Computed values

With r²SCAN-D4//ωB97X-D3(BJ), we obtain for the gas-phase protolysis Nb(CH3O)5 + N2H4 → Nb(NH2NH)(CH3O)4 + CH3OH (remark: the same calculation in ωB97M-V missed its lab check on activation energies; the saddle lies below the separated products) an activation enthalpy at 298 K (from separated reactants, singlet path) of 1.0 kJ/mol.

With PW6B95-D3(BJ)//ωB97X-D3(BJ), we obtain for the gas-phase abstraction Cu(P(CH3)3)(acac) + OH → Cu(CH3C(O)CHC(CH2)O)(P(CH3)3) + H2O (acac: acetylacetonate) (remark: the same calculation in ωB97M-V missed its lab check on activation energies) an activation enthalpy at 298 K (from separated reactants, doublet path) of -18.7 kJ/mol.

Calculations on the gas-phase ligand exchange via proton transfer ScCl₃ + CH₃C(O)OH → Sc(CH₃C(O)O)Cl₂ + HCl with PW6B95-D3(BJ)//ωB97X-D3(BJ) (remark: the same calculation in ωB97M-V missed its lab check on activation energies; the saddle lies below the separated products) yield an activation enthalpy at 298 K (from separated reactants, singlet path) of -75.7 kJ/mol.

Calculations on the protonolysis reaction B(CH₃)(OCH₃)₂(g) + CH₃OH(g) → B(OCH₃)₃(g) + CH₄(g) with PBE0-D3(BJ)//ωB97X-D3(BJ) (remark: the same calculation in ωB97M-V missed its lab check on activation energies) yield an activation enthalpy at 298 K (from separated reactants, singlet path) of 128.9 kJ/mol.

With ωB97M-V//ωB97X-D3(BJ), we obtain for the gas-phase protolysis TaCl4I + HI → TaCl3I2 + HCl (remark: this method missed its lab check on activation energies) an activation enthalpy at 298 K (from separated reactants, singlet path) of 32.4 kJ/mol.

Calculations on the exchange reaction VOCl₃(g) + SiH₂Cl₂(g) → VH(O)Cl₂(g) + SiHCl₃(g) with r²SCAN-D4//ωB97X-D3(BJ) (remark: not checked against measurements) yield an activation enthalpy at 298 K (from separated reactants, singlet path) of 92.4 kJ/mol.

Calculations on the protonolysis reaction RuF₅(g) + HCOOH(g) → Ru(HCOO)F₄(g) + HF(g) with r²SCAN-D4//ωB97X-D3(BJ) (remark: the same calculation in ωB97M-V missed its lab check on activation energies) yield an activation enthalpy at 298 K (from separated reactants, quartet path) of -66.1 kJ/mol.

With ωB97M-V//ωB97X-D3(BJ), we obtain for the gas-phase abstraction step [Ru(cymene)(tmm)] + CH₃ → [Ru(cyclo[C(CH(CH₃)₂)CHCHC(CH₂)CHCH])(tmm)] + CH₄ (cymene: p-cymene, tmm: trimethylenemethane) (remark: this method missed its lab check on activation energies) an activation enthalpy at 298 K (from separated reactants, doublet path) of 46.4 kJ/mol.

With ωB97M-V//ωB97X-D3(BJ), we obtain for the vapor-phase oxidative addition (OA) step RhCl₃ + CH₃CH₂I → Rh(C₂H₅)Cl₃I (remark: this method missed its lab check on activation energies; a ground state's spin is unsure; backside and radical paths weren't searched) an activation enthalpy at 298 K (from separated reactants, singlet path) of 41.5 kJ/mol.

Calculations on gas-phase abstraction from Hf(CH₃O)₄ by atomic oxygen to form Hf(CH₃O)₃(HCHO) and OH with ωB97M-V//ωB97X-D3(BJ) (remark: this method missed its lab check on activation energies) yield an activation enthalpy at 298 K (from separated reactants, triplet path) of -15.1 kJ/mol.